DFT results

Compound	Symmetry	Case	Method	Remark	Volume [Å³ per atom]
TaSi	Cmcm, no. 63	-	DFT-PBEsol	-	15.0
Al5Ga2P4Sb3	R3m, no. 160	+3% biaxial strain in the (11-20) plane	DFT-PBEsol	-	24.9
Cs2HgGeSe4	I-42m	-	PET-OMAD-S (machine-learned potential)	-	31.4
BiInCs2IBr5	P1, no. 1	-	DFT-r2SCAN	doubtful	41.9
WSeTe	C2/m, no. 12	-3% biaxial strain in the (100) plane	r2SCAN+D3(BJ)	-	23.0
Lu3YSb2Te2	Cm, no. 8	-	DFT-r2SCAN	-	28.3
AuGeAs	P3m1, no. 156	-	DFT-r2SCAN	-	19.2
In4NAs3	Amm2, no. 38	-	HSEsol	-	24.0
TiRbFrCl6	F-43m, no. 216	-	DFT-PBEsol	-	29.0
AlZnScO4	R3m, no. 160	-	DFT-r2SCAN	-	10.8
L12 PdPt3	-	-	DFT-HSE06	-	15.0
Al3B2P3As2	R3m, no. 160	-	DFT-PBEsol	-	17.6